DFT results

Crystal  Symmetry  Case  Theory  Density of states within about 0.4 eV of the Fermi level [states/eV per atom]
Ni3Bi2Se2  C2/m  neutral Bi vacancy (site 1 of 2), 28-atom cell  HSE03  0.239